With DFT (PBEsol), we obtain for Na_{Mg} in orthorhombic MgPd₃O₆ (Cmmm, #65) (1 in 4) a calculated E_gap (HOMO-LUMO) of 0.000 eV.

Calculations on a neutral P-on-Sb antisite (site 2 of 5) in In6PSb5 (Cm) (36-atom cell) with hybrid DFT (HSE06) yield a calculated E_gap (HOMO-LUMO) of 0.020 eV.

With SCAN+rVV10, we obtain for Ge_{Sn}[0] (site 1 of 2) in trigonal SnGe₅ (P3m1, #156) (48-atom cell) a calculated E_gap (HOMO-LUMO) of 0.000 eV.

Calculations on Ga substituting for Al (site 1 of 2) in In4Al2P5As (Pmm2) (1 in 4) with hybrid DFT (HSE06) yield a calculated E_gap (HOMO-LUMO) of 1.635 eV.

Calculations on Au_{W} in 2H-WS₂ (1 in 8) with SCAN yield a calculated E_gap (HOMO-LUMO) of 0.000 eV.

With hybrid DFT (HSE06), we obtain for Cl_{S} (next to 2 As) in orthorhombic As₂S₅ (Fdd2, #43) (1 in 30) a calculated E_gap (HOMO-LUMO) of 1.770 eV, a M_tot per cell of 1 μB and a maximum site-projected spin moment of 0.389 μB.

With DFT (PBEsol), we obtain for Co_{P} in orthorhombic Zn₂PN₃ (Cmc2₁, #36) (1 in 6) a calculated E_gap (HOMO-LUMO) of 0.256 eV.

Calculations on Hᵢ[0] in monoclinic Ga₆AlBAs₈ (Pm, #6) (32-atom cell) with sX-LDA (remark: doubtful: a missing or small moment may come from starting with too little spin, or none) yield a calculated E_gap (HOMO-LUMO) of 0.000 eV, a M_tot per cell of 0.000 μB and a maximum site-projected spin moment of 0.000 μB.

With hybrid DFT (HSE06), we obtain for rhombohedral MgV₂HfO₆ (R3, #146) a calculated E_gap (HOMO-LUMO) of 2.313 eV and a maximum site-projected spin moment of 1.667 μB.

Calculations on Mo substituting for V in Ni3V2O8 (Cmce) (1 in 4) with HISS yield a calculated E_gap (HOMO-LUMO) of 1.996 eV, a M_tot per cell of 11 μB and a maximum site-projected spin moment of 1.753 μB.

With DFT (LDA), we obtain for Co_{In} (next to 1 Ga and 3 S) in rhombohedral InGaSSe (R3m, #160) (12.5% Co) a calculated E_gap (HOMO-LUMO) of 0.000 eV.

Calculations on Re_{P} in chalcopyrite-type CuPN₂ (1 in 10) with optB88-vdW yield a calculated E_gap (HOMO-LUMO) of 0.309 eV.